Simulation summary

According to PBEsol on HSE06 geometries, a C-on-O substitution in MgO (magnesia) (charge -1, spin 1/2, about D3d symmetry, nucleus: Mg with 5 O at 2.10 to 2.17 Å and 1 C at 2.11 Å, 2.11 Å from the atom with the most spin, mean of 6 alike) has an e²qQ/h for ²⁵Mg of -10.5 MHz and a local spin population from Voronoi analysis of 0.027 electrons.